Simulation summary

Cu3Pd7 [#12]
functional: r²SCAN
unit-cell parameter a: 13.87 Å
b-axis lattice constant: 3.815 Å
cell parameter along the c axis: 5.396 Å

AlNi5 [#65]
functional: PBEsol+DMFT
maximum long-time d-shell magnetic moment in the paramagnetic phase: 0.189 Bohr magnetons
maximum instantaneous local moment of a d shell: 1.020 Bohr magnetons

MgCaLi2Br6 [#146]
functional: GW (G0W0@HSE06)
theoretical band-gap energy: 7.06 eV

Cu3Co4Ru [#47]
functional: SOGGA
net magnetic moment μ: 0.96 Bohr magnetons per atom